DFT results

When Au2CdSnS3Te (space group Cm, #8) is calculated with WC, the E_f is -0.15 eV atom⁻¹.

We ran PBEsol on CdAlPSe (space group R3m, #160) and found that its bulk modulus B_0 is 68 GPa.

We ran AM05 on SnAg4In3 (space group P-6m2) (remark: doubtful: it includes the strain energy of another functional's geometry) and found that its E_f is 0.06 eV atom⁻¹.

When ordered ZnPbSe0.5S1.5 (space group Pm, #6) is calculated with SevenNet-0 (machine-learned potential) (remark: without LO-TO splitting), the ω_max(Γ) is 279 cm^-1.